First-principles data

transition-state theory with Eckart tunneling on r2SCAN-D4//ωB97X-D3(BJ) predicts that the gas-phase reaction MoO2Br2 + SiF(OH)(OSiH3)2 → MoO2(OSiF(OSiH3)2)Br + HBr (second reactant: a molecular model of a silanol beside a fluoride; surface modeled: silica) (remark: not checked against measurements) has a log10 of the rate constant in cm³ molecule⁻¹ s⁻¹ (100 °C, high-pressure limit) of -22.1, a log10 of the rate constant in cm³ molecule⁻¹ s⁻¹ (200 °C, high-pressure limit) of -21.1, a log10 of the rate constant in cm³ molecule⁻¹ s⁻¹ (300 °C, high-pressure limit) of -20.4 and a log10 of the rate constant in cm³ molecule⁻¹ s⁻¹ (400 °C, high-pressure limit) of -19.9.
rev-vdW-DF2 gives the reaction Al(CH3)Cl2* → Al(CH3)Cl* + Cl* on Rh(211) (remark: this method puts whole depositions too far uphill) a reaction energy (each species adsorbed separately) of -0.39 eV.
HISS predicts that V_O near the m-HfO2(001)/a-SiO2 interface (0.7 Å into the monoclinic HfO2 from interface 1, total charge +1, reaction: H in the O vacancy → the vacancy + H on a nearby anion) (remark: one path at one site in one model; the end is hardly a minimum; not checked against measurements) has a reverse barrier of 0.03 eV and a reaction energy (final less initial state) of 3.60 eV.
ωB97X-D3(BJ) gives gaseous Ir(C2H4)(CO)⁺ (singlet, cation of: carbonyl(ethylene)iridium) a zero-point energy of 1.736 eV.
r²SCAN gives interstitial H in diamond-cubic Ge (Fd-3m) (at the measured lattice, charge -1, C3v symmetry, local vibrational mode: the 2nd highest of 2, a bend or wag of H across its bond to Ge, 2-fold degenerate) (remark: the cell may be too small) a share of the mode's kinetic energy (on the defect's H) of 0.99.
r²SCAN predicts that Ag at the Σ27 (115)[1-10] symmetric tilt grain boundary in fcc Cu (most stable site, one solute atom per 1.00 nm²) has a shortest Ag-Cu distance from the solute of 2.58 Å, a Bader charge of the Ag solute of -0.12 e and a Voronoi volume of the Ag solute of 13.5 Å³.
r2SCAN molecular dynamics predicts that the recoil ejection of F from the surface of initially bare α-quartz SiO2(0001), closed by siloxane bridges, then modified (added HF: 0.7 per nm²) (outward normal impulse on an outermost fluorine atom bound to 1 surface silicon atom, recoil energy 8.162 eV, one trajectory in a 1.44 nm² simulation cell at 0 K) has a rise of the F (at 6.22 fs) of 0.53 Å, a rise of the F (at 13.91 fs) of 1.06 Å, a rise of the F (at 22.9 fs) of 1.53 Å, a rise of the F (at 34.9 fs) of 2.01 Å and a rise of the F (at 51.4 fs) of 2.53 Å.
r2SCAN with HSE06 band edges gives C_O in rocksalt MgO a zero phonon line (hole capture at charge -1) of 3.88 eV, a relaxation energy (hole capture at charge -1) of 1.15 eV, a mean phonon energy (hole capture at charge -1) of 70 meV, a lower bound on the Huang Rhys factor (hole capture at charge -1) of 16.3, a classical barrier to nonradiative capture (hole capture at charge -1) of 1.62 eV and an emission width at 300 K (hole capture at charge -1) of 0.72 eV.
B2GP-PLYP-D3(BJ)//ωB97X-D3(BJ) gives the gas-phase dissociation SiOI2 → SiOI + I (remark: not checked against measurements) a bond dissociation energy at 0 K of 2.70 eV.
ωB97M-V//ωB97X-D3(BJ) gives the dissociation of gas-phase RuOCl2⁺ into RuCl2⁺ and O (remark: not checked against measurements) a dissociation energy at 0 K of 3.82 eV.
PBE0-D3(BJ) predicts that the gas-phase reaction BiBr3 → BiBr2 + Br (remark: not checked against measurements) has a bond dissociation enthalpy at 298 K of 248.0 kJ/mol and a reaction entropy at 298 K and 1 bar of 138 J/(mol K).
optB88-vdW//rev-vdW-DF2 gives Mo(cyclo-C(CHCH3)CHCHCHCHCH)* → Mo* + cyclo-C(CHCH3)CHCHCHCHCH* on Mo(111) (remark: the same calculation in rev-vdW-DF2 missed its lab check; a much lower path may exist; an earlier saddle may be higher; no saddle, and the path may rise further) an energy of the proposed path's top above the adsorbed reactant of 1.24 eV.
r²SCAN predicts that interstitial H at the coincidence interface of tetragonal MoSi2(110) with Ta-terminated WC-type TaN(0001) (one solute atom per 0.71 nm², matched at 4:9 surface cells, rotated by 0.1°, TaN strained by 2.8% and 2.5%) (remark: not checked against measurements; an idealized interface, with no sites tried inside the TaN) has a segregation energy from an interstitial site in bulk MoSi2 (negative if bound) (most stable site) of -1.16 eV.
rev-vdW-DF2 predicts that CH3NC(CH3)NCH* → CH2NC(CH3)NCH* + H* on Al/Co-terminated CoAl(110) has a C-H distance in the transition state (breaking bond) of 1.52 Å, a magnitude of the transition state's imaginary frequency (rigid slab) of 834 cm-1, a net Bader charge on the adsorbate in the transition state of -1.48 e and a zero-point correction to the forward barrier of -0.16 eV.
B2GP-PLYP-D3(BJ)//ωB97X-D3(BJ) gives the gas-phase dissociative ionization e⁻ + SnH2Me → SnH2 + CH3⁺ + 2 e⁻ (remark: not checked against measurements) a thermochemical threshold energy at 0 K of 11.44 eV.
r2SCAN with HSE06 band edges predicts that interstitial Mn in GeSi3 (P-4m2) (an ordered alloy) (remark: a lower state may be missing; less sure for a partly filled d or f shell; a charge may not be stable; this method missed its lab check) has a transition level above valence band (+2/+1) of 0.26 eV and a transition level below conduction band (+2/+1) of 0.67 eV.